{"compound": "Ru3O4", "space_group": "P21/c", "method": "r2SCAN", "density [g/cm³]": 7.99, "energy above competing phases [meV/atom]": 95, "cohesive energy [eV/atom]": 5.25, "states at Fermi level [per eV per atom]": 0.49}
{"compound": "GeTeS", "space_group": "C2/c", "method": "r2SCAN+rVV10", "net magnetic moment [μB per atom]": 0.00}
{"compound": "Sr4NiRuO8", "space_group": "Cmmm", "method": "r2SCAN", "remark": "the magnetic order is undecided", "largest atomic moment [μB]": 1.57, "magnetisation [T]": 0.25, "size of the spin polarisation at Fermi level [%]": 100, "lead of parallel spins over the best other order [meV per magnetic atom]": 1}
{"compound": "NiZrSnO6", "space_group": "P321", "method": "r2SCAN+U+rVV10", "density [g/cm³]": 6.14, "energy above competing phases [meV/atom]": 136}
{"compound": "Cs3OsO4", "space_group": "I4/mmm", "method": "r2SCAN", "formation energy [eV per atom]": -1.51}
{"compound": "Sr2Zn2SiN4", "space_group": "I-42m", "method": "r2SCAN", "formation energy [eV per atom]": -0.57}
{"compound": "FrNdMgPo3", "space_group": "Cmcm", "method": "r2SCAN+rVV10", "density [g/cm³]": 6.78}
{"compound": "B2O3-II", "method": "r2SCAN", "density [g/cm³]": 3.10, "energy above competing phases [meV/atom]": 11, "cohesive energy [eV/atom]": 6.71, "observed": "density = 3.11 g/cm³ (B2O3-II); B2O3 (phase not stated): cohesive energy = 3145.7 kJ/mol (298 K, enthalpy of atomisation at 298.15 K)"}
{"compound": "MnGa3O6", "space_group": "C2/c", "method": "r2SCAN+U", "volume [Å³ per atom]": 10.6}
{"compound": "MgHf3Mo", "space_group": "C2/m", "method": "r2SCAN", "net magnetic moment [μB per atom]": 0.00}
{"compound": "Li7Mn9Rh7O32", "space_group": "R3m", "method": "r2SCAN+U", "remark": "the magnetic order is undecided", "net magnetic moment [μB per atom]": 0.49}
{"compound": "Th2N2Te", "space_group": "I4/mmm", "method": "r2SCAN+rVV10", "formation energy [eV per atom]": -2.12}